Relaxed structures from a DFT study of atomic H adsorbed on Al/Rh-terminated RhAl(110) precovered with 8.9 CH3 per nm²

They can include metastable forms and reference structures, such as a clean host or a free molecule. Learned potentials proposed many of the starting structures, and made any amorphous part.

A slab (Al32C9H28Rh32), relaxed in rev-vdW-DF2 with the first 32 atoms held:
101
Lattice="10.3569 0 0 -3.4523 9.7646 0 0 0 22.5" pbc="T T F"
Rh 0.863 1.221 6
Al 3.452 1.221 6
Rh 6.042 1.221 6
Al 8.631 1.221 6
Al 0 3.662 6
Rh 2.589 3.662 6
Al 5.178 3.662 6
Rh 7.768 3.662 6
Rh -0.863 6.103 6
Al 1.726 6.103 6
Rh 4.315 6.103 6
Al 6.905 6.103 6
Al -1.726 8.544 6
Rh 0.863 8.544 6
Al 3.452 8.544 6
Rh 6.042 8.544 6
Al 0 0 8.114
Rh 2.589 0 8.114
Al 5.178 0 8.114
Rh 7.768 0 8.114
Rh -0.863 2.441 8.114
Al 1.726 2.441 8.114
Rh 4.315 2.441 8.114
Al 6.905 2.441 8.114
Al -1.726 4.882 8.114
Rh 0.863 4.882 8.114
Al 3.452 4.882 8.114
Rh 6.042 4.882 8.114
Rh -2.589 7.324 8.114
Al 0 7.324 8.114
Rh 2.589 7.324 8.114
Al 5.179 7.324 8.114
Rh 0.884 1.178 10.202
Al 3.465 1.232 10.231
Rh 6.022 1.239 10.202
Al -0.006 3.636 10.234
Rh 2.552 3.686 10.187
Rh 7.766 3.657 10.227
Rh -0.857 6.09 10.202
Al 1.732 6.105 10.229
Rh 4.354 6.085 10.219
Rh 0.892 8.536 10.16
Al -1.727 8.553 10.226
Rh 6.007 8.562 10.219
Al 8.627 1.208 10.277
Al 5.193 3.674 10.28
Al 6.915 6.113 10.283
Al 3.45 8.551 10.265
Rh -2.483 7.376 12.249
Rh 2.675 0.048 12.277
Rh -0.815 2.419 12.324
Al 1.725 2.417 12.308
Rh 4.292 2.479 12.308
Al -1.69 4.897 12.334
Rh 0.828 4.874 12.33
Al 3.44 4.876 12.301
Al 0.038 7.343 12.265
Rh 2.551 7.281 12.326
Rh 7.709 0.006 12.375
Al 6.923 2.446 12.378
Al 5.137 7.311 12.356
Al 1.722 9.754 12.38
Rh 6.1 4.889 12.482
Al 6.85 9.746 12.501
H 1.851 4.258 13.424
C -0.211 5.401 14.246
C -2.886 8.694 14.249
C 6.74 3.701 14.29
C 5.587 6.181 14.252
C 0.123 9.568 14.272
C -0.342 2.21 14.448
H 7.032 2.633 14.413
C 3.682 2.909 14.368
H -1.299 5.296 14.439
H 5.224 7.228 14.372
H -2.358 7.726 14.396
C 7.527 0.112 14.533
C 2.524 7.065 14.485
H 0.018 6.422 14.582
H 1.181 9.724 14.565
H 2.688 2.561 14.692
H 3.758 3.952 14.717
H -0.144 8.579 14.671
H -2.248 9.437 14.735
H 3.021 0.571 14.821
H 0.638 2.607 14.757
H 7.564 4.242 14.773
H 4.829 5.605 14.796
H 2.445 6.019 14.81
H 6.531 6.171 14.805
H 6.526 8.624 14.802
H 7.9 1.066 14.919
H 9.93 1.199 14.857
H 4.427 2.314 14.915
H 9.248 2.833 14.929
H 5.845 3.805 14.903
H 0.275 4.706 14.938
H 3.408 7.513 14.94
H 1.652 7.595 14.886
H 3.052 9.732 14.903
H 4.683 9.085 14.992

A slab (Al32C9H28Rh32), relaxed in rev-vdW-DF2 with the first 32 atoms held:
101
Lattice="10.3569 0 0 -3.4523 9.7646 0 0 0 22.5" pbc="T T F"
Rh 0.863 1.221 6
Al 3.452 1.221 6
Rh 6.042 1.221 6
Al 8.631 1.221 6
Al 0 3.662 6
Rh 2.589 3.662 6
Al 5.178 3.662 6
Rh 7.768 3.662 6
Rh -0.863 6.103 6
Al 1.726 6.103 6
Rh 4.315 6.103 6
Al 6.905 6.103 6
Al -1.726 8.544 6
Rh 0.863 8.544 6
Al 3.452 8.544 6
Rh 6.042 8.544 6
Al 0 0 8.114
Rh 2.589 0 8.114
Al 5.178 0 8.114
Rh 7.768 0 8.114
Rh -0.863 2.441 8.114
Al 1.726 2.441 8.114
Rh 4.315 2.441 8.114
Al 6.905 2.441 8.114
Al -1.726 4.882 8.114
Rh 0.863 4.882 8.114
Al 3.452 4.882 8.114
Rh 6.042 4.882 8.114
Rh -2.589 7.324 8.114
Al 0 7.324 8.114
Rh 2.589 7.324 8.114
Al 5.179 7.324 8.114
Rh 0.868 1.215 10.234
Rh 6.074 1.199 10.176
Al 8.66 1.24 10.235
Rh 2.591 3.659 10.219
Al 5.148 3.651 10.234
Rh 7.738 3.694 10.183
Rh -0.848 6.093 10.194
Rh 4.281 6.123 10.173
Al 6.887 6.079 10.24
Rh 6.076 8.518 10.173
Rh 0.848 8.552 10.212
Al 3.468 8.563 10.244
Al 3.425 1.224 10.274
Al 0.03 3.659 10.285
Al 1.734 6.114 10.274
Al -1.735 8.518 10.251
Rh 7.831 0.082 12.274
Rh 4.294 2.392 12.281
Rh -0.848 2.506 12.293
Al 6.909 2.453 12.291
Rh 5.958 4.811 12.28
Rh 7.7 7.201 12.333
Al 5.174 7.324 12.28
Rh 2.653 7.431 12.348
Rh -0.933 9.677 12.34
Al 5.202 0.048 12.352
Rh 0.9 4.944 12.373
Al 3.445 4.89 12.397
Al 8.634 4.855 12.39
Al 0.02 7.332 12.38
Al 6.848 9.749 12.35
Al 1.758 2.545 13.108
H 1.419 0.498 13.397
C 5.087 1.676 14.242
C 8.666 3.237 14.239
C 4.966 4.964 14.272
C -0.331 8.802 14.263
C 5.38 9.671 14.275
H 0.032 7.767 14.436
H 5.434 0.655 14.497
H 3.918 4.712 14.549
C 0.85 5.145 14.526
C 7.694 6.812 14.472
C 2.777 7.724 14.49
H 9.875 0.167 14.556
H 5.906 2.311 14.61
H 7.698 2.827 14.566
H 8.653 4.289 14.587
H 5.15 5.954 14.706
H 5.196 8.677 14.703
H 0.433 9.428 14.729
H 8.218 0.647 14.803
H -0.91 2.74 14.828
H 5.565 4.221 14.813
H 7.1 5.95 14.783
H 3.015 8.745 14.805
H -1.25 8.86 14.85
H 4.207 1.872 14.864
H 1.852 5.302 14.939
H 0.225 5.982 14.867
H -1.655 6.681 14.884
H 3.567 7.072 14.886
H 7.257 7.714 14.925
H 0.433 4.235 14.958
H 1.838 7.422 14.96
C 1.822 2.26 15.116
H 2.317 1.31 15.362
H 0.821 2.216 15.578
H 2.369 3.062 15.638

A slab (Al32C9H28Rh32), relaxed in rev-vdW-DF2 with the first 32 atoms held:
101
Lattice="10.3569 0 0 -3.4523 9.7646 0 0 0 22.5" pbc="T T F"
Rh 0.863 1.221 6
Al 3.452 1.221 6
Rh 6.042 1.221 6
Al 8.631 1.221 6
Al 0 3.662 6
Rh 2.589 3.662 6
Al 5.178 3.662 6
Rh 7.768 3.662 6
Rh -0.863 6.103 6
Al 1.726 6.103 6
Rh 4.315 6.103 6
Al 6.905 6.103 6
Al -1.726 8.544 6
Rh 0.863 8.544 6
Al 3.452 8.544 6
Rh 6.042 8.544 6
Al 0 0 8.114
Rh 2.589 0 8.114
Al 5.178 0 8.114
Rh 7.768 0 8.114
Rh -0.863 2.441 8.114
Al 1.726 2.441 8.114
Rh 4.315 2.441 8.114
Al 6.905 2.441 8.114
Al -1.726 4.882 8.114
Rh 0.863 4.882 8.114
Al 3.452 4.882 8.114
Rh 6.042 4.882 8.114
Rh -2.589 7.324 8.114
Al 0 7.324 8.114
Rh 2.589 7.324 8.114
Al 5.179 7.324 8.114
Rh 0.903 1.206 10.22
Rh 6.027 1.223 10.165
Al 8.631 1.21 10.237
Rh 7.803 3.644 10.169
Rh 2.554 3.685 10.24
Al 5.186 3.665 10.227
Rh -0.872 6.115 10.219
Rh 4.332 6.061 10.214
Al 6.92 6.109 10.231
Rh 0.875 8.531 10.24
Al 3.457 8.532 10.23
Rh 6.016 8.56 10.173
Al 3.463 1.228 10.28
Al -0.001 3.665 10.271
Al 1.728 6.09 10.267
Al -1.716 8.562 10.27
Rh 4.451 2.456 12.249
Al 5.247 0.015 12.336
Al 6.956 2.407 12.276
Rh 9.47 2.381 12.34
Rh 6.145 4.921 12.281
Al 5.2 7.313 12.321
Al -0.064 7.373 12.343
Rh 7.728 7.375 12.307
Rh 4.304 9.724 12.288
Al 6.871 9.752 12.317
Al 1.7 2.416 12.357
Rh 0.794 4.874 12.449
Al 8.622 4.869 12.392
Rh 2.684 7.294 12.379
Rh 2.65 0.012 12.47
Al 3.465 4.822 12.457
H 1.397 6.383 13.101
C 2.164 1.31 14.248
C 4.049 3.84 14.236
C 6.871 0.458 14.266
C 7.087 4.722 14.27
C 7.037 7.894 14.338
C -0.162 8.568 14.283
H 1.818 2.36 14.383
H 4.548 2.853 14.38
H 0.124 7.5 14.416
C 9.441 2.113 14.49
C 3.148 7.162 14.51
H 5.858 0.122 14.558
H 6.919 1.512 14.581
C 0.617 4.858 14.625
H 8.144 4.883 14.566
H 6.82 3.738 14.681
H 4.707 4.56 14.729
H 6.046 7.536 14.662
H 7.081 8.947 14.667
H 1.411 0.735 14.799
H 9.338 1.071 14.814
H 3.118 1.286 14.782
H 3.102 3.794 14.788
H 6.536 5.5 14.808
H 4.119 7.567 14.819
H 0.663 9.118 14.757
H -0.015 2.53 14.937
H 8.585 2.666 14.895
H 3.079 6.134 14.879
H -2.572 7.332 14.914
H -1.059 8.685 14.893
H 4.114 9.654 14.897
H -0.402 4.669 14.977
H 0.953 5.813 15.048
H 2.372 7.761 15.005
H 1.253 4.076 15.059

A slab (Al32C9H28Rh32), relaxed in rev-vdW-DF2 with the first 32 atoms held:
101
Lattice="10.3569 0 0 -3.4523 9.7646 0 0 0 22.5" pbc="T T F"
Rh 0.863 1.221 6
Al 3.452 1.221 6
Rh 6.042 1.221 6
Al 8.631 1.221 6
Al 0 3.662 6
Rh 2.589 3.662 6
Al 5.178 3.662 6
Rh 7.768 3.662 6
Rh -0.863 6.103 6
Al 1.726 6.103 6
Rh 4.315 6.103 6
Al 6.905 6.103 6
Al -1.726 8.544 6
Rh 0.863 8.544 6
Al 3.452 8.544 6
Rh 6.042 8.544 6
Al 0 0 8.114
Rh 2.589 0 8.114
Al 5.178 0 8.114
Rh 7.768 0 8.114
Rh -0.863 2.441 8.114
Al 1.726 2.441 8.114
Rh 4.315 2.441 8.114
Al 6.905 2.441 8.114
Al -1.726 4.882 8.114
Rh 0.863 4.882 8.114
Al 3.452 4.882 8.114
Rh 6.042 4.882 8.114
Rh -2.589 7.324 8.114
Al 0 7.324 8.114
Rh 2.589 7.324 8.114
Al 5.179 7.324 8.114
Rh 0.884 1.178 10.202
Al 3.465 1.231 10.231
Rh 6.022 1.239 10.202
Al -0.007 3.636 10.234
Rh 2.552 3.685 10.187
Rh 7.766 3.657 10.227
Rh -0.858 6.09 10.202
Al 1.731 6.105 10.229
Rh 4.354 6.085 10.218
Rh 0.891 8.535 10.16
Al -1.728 8.553 10.226
Rh 6.006 8.562 10.219
Al 8.627 1.208 10.277
Al 5.193 3.674 10.28
Al 6.914 6.112 10.283
Al 3.449 8.551 10.264
Rh -2.484 7.376 12.25
Rh 2.673 0.046 12.277
Rh -0.815 2.417 12.325
Al 1.725 2.416 12.308
Rh 4.292 2.477 12.309
Al -1.691 4.896 12.334
Rh 0.827 4.874 12.329
Al 3.439 4.875 12.3
Al 0.036 7.342 12.265
Rh 2.55 7.28 12.326
Rh 7.709 0.005 12.374
Al 6.923 2.445 12.379
Al 5.136 7.311 12.355
Al 1.72 9.754 12.379
Rh 6.099 4.889 12.482
Al 6.85 9.745 12.502
H 1.852 4.254 13.421
C -0.215 5.403 14.243
C -2.897 8.692 14.248
C 6.738 3.7 14.29
C 5.578 6.176 14.254
C 0.114 9.563 14.274
C -0.345 2.214 14.45
H 7.035 2.633 14.414
C 3.678 2.902 14.369
H -1.301 5.284 14.44
H 5.211 7.222 14.373
H -2.373 7.722 14.398
C 7.521 0.112 14.532
C 2.517 7.064 14.485
H 0.002 6.428 14.576
H 1.171 9.718 14.569
H 2.683 2.555 14.691
H 3.755 3.945 14.719
H -0.155 8.574 14.672
H -2.26 9.433 14.737
H 3.011 0.566 14.823
H 0.632 2.615 14.758
H 7.558 4.244 14.775
H 4.82 5.598 14.795
H 2.444 6.018 14.809
H 6.521 6.168 14.809
H 6.512 8.624 14.797
H 7.903 1.061 14.919
H 9.93 1.202 14.86
H 4.422 2.305 14.915
H 9.242 2.834 14.929
H 5.841 3.799 14.903
H 0.282 4.716 14.936
H 3.396 7.518 14.943
H 1.64 7.588 14.884
H 3.044 9.743 14.901
H 4.668 9.078 14.992

A slab (Al32C9H28Rh32), relaxed in rev-vdW-DF2 with the first 32 atoms held:
101
Lattice="10.3569 0 0 -3.4523 9.7646 0 0 0 22.5" pbc="T T F"
Rh 0.863 1.221 6
Al 3.452 1.221 6
Rh 6.042 1.221 6
Al 8.631 1.221 6
Al 0 3.662 6
Rh 2.589 3.662 6
Al 5.178 3.662 6
Rh 7.768 3.662 6
Rh -0.863 6.103 6
Al 1.726 6.103 6
Rh 4.315 6.103 6
Al 6.905 6.103 6
Al -1.726 8.544 6
Rh 0.863 8.544 6
Al 3.452 8.544 6
Rh 6.042 8.544 6
Al 0 0 8.114
Rh 2.589 0 8.114
Al 5.178 0 8.114
Rh 7.768 0 8.114
Rh -0.863 2.441 8.114
Al 1.726 2.441 8.114
Rh 4.315 2.441 8.114
Al 6.905 2.441 8.114
Al -1.726 4.882 8.114
Rh 0.863 4.882 8.114
Al 3.452 4.882 8.114
Rh 6.042 4.882 8.114
Rh -2.589 7.324 8.114
Al 0 7.324 8.114
Rh 2.589 7.324 8.114
Al 5.179 7.324 8.114
Rh 0.898 1.17 10.212
Al 3.478 1.241 10.217
Rh 6.035 1.234 10.197
Al 0 3.645 10.235
Rh 2.566 3.677 10.171
Rh 7.774 3.655 10.226
Rh -0.88 6.11 10.167
Al 1.726 6.091 10.236
Rh 4.355 6.078 10.22
Al -1.728 8.546 10.237
Rh 0.882 8.544 10.192
Rh 6.019 8.556 10.227
Al 8.637 1.2 10.276
Al 5.203 3.675 10.268
Al 6.918 6.111 10.287
Al 3.455 8.539 10.27
Rh 2.717 0.053 12.3
Rh -0.823 2.405 12.315
Al 1.729 2.468 12.293
Rh 4.328 2.479 12.277
Rh 0.852 4.836 12.288
Al 3.425 4.841 12.334
Al -1.655 4.894 12.329
Rh 2.573 7.239 12.336
Rh -2.454 7.349 12.274
Al 0.054 7.283 12.279
Al 6.928 2.428 12.372
Al 5.149 7.29 12.353
Al 1.769 9.735 12.371
Rh 4.28 9.756 12.374
Rh 6.116 4.873 12.475
Al 6.851 9.701 12.564
H 1.761 0.905 13.319
C 5.565 6.132 14.244
C 3.556 3.054 14.274
C 6.765 3.692 14.289
C 0.05 5.228 14.313
C -2.93 8.6 14.304
C 0.246 9.522 14.257
C -0.332 2.144 14.423
H 7.084 2.633 14.417
H 5.181 7.171 14.363
H -2.393 7.625 14.406
C 7.545 0.111 14.533
C 2.549 7.03 14.49
H 1.332 9.473 14.472
H 2.578 2.647 14.584
H 3.548 4.1 14.632
H -0.916 4.795 14.621
H 0.025 6.28 14.632
H 0.611 2.606 14.743
H -0.153 8.583 14.67
H -0.357 1.128 14.829
H 7.574 4.264 14.764
H 4.813 5.545 14.784
H 2.585 5.99 14.837
H 6.503 6.134 14.805
H -2.266 9.316 14.798
H 6.522 0.007 14.914
H 3.326 0.593 14.856
H 7.95 1.051 14.918
H 4.321 2.523 14.858
H 9.212 2.708 14.901
H 5.864 3.781 14.9
H 0.815 4.713 14.911
H 1.625 7.459 14.892
H 3.384 7.577 14.93
H 6.505 8.504 14.889
H 4.678 9.066 14.992

A slab (Al32C9H27Rh32), relaxed in rev-vdW-DF2 with the first 32 atoms held:
100
Lattice="10.3569 0 0 -3.4523 9.7646 0 0 0 22.5" pbc="T T F"
Rh 0.863 1.221 6
Al 3.452 1.221 6
Rh 6.042 1.221 6
Al 8.631 1.221 6
Al 0 3.662 6
Rh 2.589 3.662 6
Al 5.178 3.662 6
Rh 7.768 3.662 6
Rh -0.863 6.103 6
Al 1.726 6.103 6
Rh 4.315 6.103 6
Al 6.905 6.103 6
Al -1.726 8.544 6
Rh 0.863 8.544 6
Al 3.452 8.544 6
Rh 6.042 8.544 6
Al 0 0 8.114
Rh 2.589 0 8.114
Al 5.178 0 8.114
Rh 7.768 0 8.114
Rh -0.863 2.441 8.114
Al 1.726 2.441 8.114
Rh 4.315 2.441 8.114
Al 6.905 2.441 8.114
Al -1.726 4.882 8.114
Rh 0.863 4.882 8.114
Al 3.452 4.882 8.114
Rh 6.042 4.882 8.114
Rh -2.589 7.324 8.114
Al 0 7.324 8.114
Rh 2.589 7.324 8.114
Al 5.179 7.324 8.114
Rh 0.903 1.201 10.22
Rh 6.025 1.226 10.166
Al 8.63 1.208 10.235
Rh 7.8 3.644 10.166
Rh 2.561 3.677 10.225
Al 5.182 3.668 10.234
Rh -0.882 6.122 10.204
Rh 4.341 6.057 10.206
Al 6.922 6.111 10.237
Rh 0.87 8.538 10.228
Al 3.456 8.528 10.238
Rh 6.02 8.559 10.171
Al 3.464 1.228 10.286
Al -0.001 3.665 10.27
Al 1.727 6.09 10.28
Al -1.708 8.557 10.283
Al 5.251 0.009 12.335
Al 6.955 2.411 12.278
Rh 9.467 2.382 12.331
Rh 4.449 2.467 12.259
Rh 6.144 4.926 12.284
Rh 2.65 7.293 12.328
Al 5.184 7.316 12.317
Rh 7.745 7.371 12.311
Rh 4.309 9.729 12.284
Al 6.872 9.744 12.324
Al 1.692 2.423 12.354
Al -1.72 4.867 12.387
Rh 0.811 4.885 12.373
Al 0.027 7.326 12.383
Rh 2.655 0.004 12.475
Al 3.41 4.855 12.502
C 2.152 1.307 14.246
C 4.046 3.823 14.244
C 6.922 0.4 14.287
C 7.074 4.733 14.274
C 7.03 7.91 14.329
C -0.161 8.588 14.29
H 1.794 2.356 14.374
H 4.56 2.844 14.385
H 0.155 7.529 14.424
C 9.45 2.177 14.486
C 0.63 4.989 14.531
C 3.094 7.074 14.452
H 5.927 0.024 14.59
H 6.951 1.449 14.615
H 8.131 4.886 14.571
H 6.035 7.555 14.646
H 6.8 3.749 14.684
H 4.697 4.552 14.734
H 7.072 8.962 14.663
H 1.398 0.731 14.795
H 9.403 1.137 14.83
H 3.102 1.293 14.788
H 3.104 3.761 14.804
H 6.525 5.514 14.81
H 3.031 6.055 14.846
H 4.054 7.496 14.777
H 0.648 9.158 14.766
H -0.028 2.654 14.921
H 8.567 2.69 14.885
H -0.383 4.811 14.91
H 0.977 5.95 14.92
H -2.584 7.348 14.913
H 2.304 7.669 14.93
H -1.062 8.678 14.9
H 4.195 9.603 14.892
H 1.268 4.215 14.984
